Crystal & Space group & System & Functional & Remark & Result \\
\hline
HCl-treated Si(110) (starting termination of one H per top Si, uptake of 3.2 HCl per nm²) & - & recoil ejection of SiHCl2 from the surface, SiHCl₂ group with 1 Si–Si back-bond and its Si at 1.43 Å below the outermost atom, launched as a whole with 5.125 eV along the outward normal, 1.25 nm² surface cell, T = 0 K, single trajectory & r2SCAN molecular dynamics & - & outward z-displacement of SiHCl₂ at time 18.39 fs 0.560 Å; outward z-displacement of SiHCl₂ at time 35.99 fs 1.04 Å; outward z-displacement of SiHCl₂ at time 55.79 fs 1.51 Å; outward z-displacement of SiHCl₂ at time 82.19 fs 2.02 Å; outward z-displacement of SiHCl₂ at time 117.39 fs 2.52 Å \\
a shorted capacitor of wurtzite Al0.67Sc0.33N (0001) between Ti-ended TiN(111) electrodes & - & 8 cation planes thick, ordered alloy with zigzag chains of the rarer cation, rock-salt TiN strained to fit the film, single domain, with Mg in place of all the outermost cations at its top interface, polarized toward the top interface & PBEsol on r2SCAN+rVV10 geometries & the same calculation in HSE06 missed its lab check; the electrode is strained by up to 5.6%; an interface reacted & electron Schottky barrier height with polarization pointing away from the interface 0.37 eV; electron injection barrier at the electrode to which the polarization points 0.92 eV; φBp at the interface where P points from the electrode into the film 2.39 eV; hole barrier Φh at the interface with positive bound polarization charge 1.84 eV \\
a shorted capacitor of polar (Pca21) Hf0.5Zr0.5O2 (001) between Ti-ended TiN(111) electrodes & - & 8 cation planes thick, ordered alloy, rock-salt TiN strained to fit the film, abrupt single-domain model, polarization counted from cubic fluorite, with 1/2 N added for each outermost cation at its top interface, polarized away from the top interface & r2SCAN+rVV10 & the same calculation in HSE06 missed its lab check; the film became distorted at an interface & electron injection barrier at the electrode to which the polarization points 0.37 eV \\
amorphous In-Ga-Zn oxide (In:Ga:Zn = 1:1:4) & - & O atom (bonded to 4 Zn at 1.88 to 2.02 Å), defect-free, quenched sample 6 & r2SCAN with semicore states & such values missed their lab check; a learned potential made the glass & nuclear quadrupole coupling constant C_Q of ¹⁷O 2.58 MHz \\
ZrO₂:(Sr,W) in the polar Pca2₁ phase, on 6.25% and 6.25% of cation sites respectively & - & unstressed, one Zr₂₈Sr₂W₂O₆₄ SQS, +P to −P along the lowest unconstrained path located, 32 f.u. switched & r²SCAN & not checked against measurements; its saddle is one of uniform reversal & polarization reversal barrier 1.6 meV per formula unit \\
a single Bi adatom at a close-packed step of Ta(110) & - & - & transition-state theory on PBEsol & the same calculation in r2SCAN+rVV10 missed its lab check on barriers & k_edge per path for hopping along the step foot (T = 25 °C) 5600 s⁻¹; k_edge per path for hopping along the step foot (T = 100 °C) 280000 s⁻¹; k_edge per path for hopping along the step foot (T = 250 °C) 2.4e+07 s⁻¹; k_edge per path for hopping along the step foot (T = 400 °C) 2.9e+08 s⁻¹ \\
zinc-blende GaP & - & complex of a Mg dopant on a Ga site and interstitial H, charge -1, spin 1/2, about Cs symmetry, nucleus: Ga with 4 P at 2.37 to 2.49 Å, with the most spin & DD-PBE0 on HSE06 geometries & this charge is never the stable one; the isotropic part lacks core polarization & A_iso(⁶⁹Ga) 1458 MHz; ⁶⁹Ga anisotropic hyperfine parameter b (A∥ = a + 2b) 43.9 MHz \\
monoclinic HfO2 & P21/c & Lu on Hf's site next to Nb on Hf's site, charge -1, spin 1/2, about C1 symmetry, nucleus: Hf with 7 O at 2.04 to 2.24 Å, 3.41 Å from the atom with the most spin & HSE & hardly checked against measurements for such a metal; the isotropic part lacks core polarization & ¹⁷⁷Hf Fermi contact hyperfine interaction 18.2 MHz; dipolar ¹⁷⁷Hf hyperfine coupling constant T (A∥ = a_iso + 2T) 0.40 MHz \\
β-Ga₂O₃ & - & complex of a Be dopant on a Ga site and a Hf dopant on a Ga site, most stable geometry for each charge state & r²SCAN & not checked against measurements & relaxation volume in charge state 0 -1.1 Å³; slope of the defect formation energy versus biaxial strain in the (001) plane (tensile positive) for charge state 0 4 meV/%; formation energy change per unit tensile strain under [100] uniaxial stress, defect charge 0 -4 meV/% \\
Ge(100)-(2×1), with one H on each dimer atom & - & etch step (*Ge)2GeBr2 → the surface without it + GeBr2(g) (GeBr2 leaving; once the site has reacted with 1 HBr), 1.28 nm² cell & r2SCAN+rVV10 & its k-points omit Γ, so the gap may be too wide & energy of the highest occupied state of the initial slab, referenced to vacuum -5.22 eV; position of the slab's lowest empty level prior to reaction, with the vacuum level set to zero -3.74 eV; E_HOMO − E_vac of the slab (after the step, any gaseous product desorbed) -5.07 eV; lowest unoccupied orbital energy ε_LUMO of the slab relative to E_vac (post-step, any volatile product removed) -4.61 eV \\
cubic ZnS:Br (F-43m) with Br_S on 3.12% of S sites, 8.0×10²⁰ cm⁻³ & - & non-SOC calculation, ordered array of neutral impurities, host at its undoped r2SCAN lattice constants & TASK on r2SCAN geometries & the same calculation in HSE06 missed its lab check; the sampled k-points may miss some valleys & optical bandgap increase of the undoped host with as many excess electrons in a homogeneous neutralizing background 0.941 eV; optical effective mass m*_opt of the dopant-free host with as many extra electrons and a uniform neutralizing background 0.483 mₑ; unscreened plasma frequency of the undoped host with the same number of electrons in a jellium background 1.51 eV \\
cubic InP & F4̄3m & complex of a C dopant on a P site and a P-on-In antisite defect, most stable geometry for each charge state & HSE & - & (+1/0) defect level above the top of the valence band 1.28 eV; ∂(ε(+1/0) − E_VBM)/∂P 34 meV/GPa; shift per unit pressure of the (+1/0) trap depth measured from the conduction band edge, EC − ET 54 meV/GPa \\
bare θ-TaN(0001), ending in Ta & - & ordered monolayer of the thiol C18H38S (R-SH → RS* + ½ H2, R = octadecyl), 3.84 molecules per nm², 2 per cell & rev-vdW-DF2 & not checked against measurements; the uncoated surface has a lower, rebuilt form & monolayer formation energy per molecule from the uncoated substrate and the vapor (negative values favorable) -4.45 eV; grafting energy per unit area from the vapour onto the ungrafted surface (negative = favourable) -17.1 eV/nm² \\
amorphous GaZnO_x (Ga/Zn = 2/1) & - & Ga atom (with a share of the trapped electrons; neighbours O at 1.87, 1.90 and 1.91 Å; nearest metal Ga at 2.41 Å; 2.29 Å from the defect) at interstitial H (charge -1; as a hydroxyl; nearest metals Ga at 2.3 Å, Zn at 2.5 Å, Ga at 2.7 Å, Zn at 2.8 Å and Ga at 2.9 Å) & r2SCAN ΔSCF & not checked against measurements; a learned potential made the glass; metals trap two of the electrons; without the cell's charged background, about 0.2 eV higher per unit of positive charge & Ga 2p chemical shift in binding energy, referenced to the average of all Ga sites in the defect-free film -0.64 eV \\
aqueous conversion of [RuO3(C2H5NO2)(H2O)] (trigonal bipyramidal, triplet, ligand bound by 1 amine N, protonated at carboxyl O) to [RuO2(C2H4NO2)(OH)(H2O)] (octahedral, singlet, ligand bound by 1 amine N and 1 carboxyl O) & - & balanced by liquid water; ligand, in any protonation state: glycinate & ωB97M-V/SMD//B3LYP-D4 with no outer waters & not checked against measurements & Gibbs energy change under standard-state conditions at 25 °C 13.9 kJ mol⁻¹ \\
clean Rh(111) & - & Si atom (in C2H6Si; bonded to 2 C, and to 3 Rh of the surface) of the adsorbed product of the step SiMe3* → SiMe2* + Me* (earlier: SiMe3(NMe2) dissociates at its bond to NMe2), areal coverage of 1.01 per square nanometer & RPBE ΔSCF on r2SCAN+rVV10 geometries & not checked against measurements; the product may have lower forms & core-level Si 2p3/2 binding-energy shift (relative to Si bonded to N and 3 C in gaseous SiMe3(NMe2), after adding the adsorbate-free surface's work function) -1.65 eV \\